Crystal	System	Functional	Si-N Wiberg bond order (bond to the leaving group)	IAO-derived charge of the silicon center [e]	IAO charge on the leaving N [e]	Wiberg bond index of the newly formed Si–O bond
fourth intermediate in the aqueous cleavage of the Si-N bond of Si(NH2)2F-NHSiH3 (a cluster model of silicon nitride) by H2O2 (keeping its O-O bond)	3 further explicit waters, etchant at 1 mol/L, associative path; at this point: adduct	ωB97M-V/SMD//B3LYP-D4	0.78	1.84	-1.18	0.75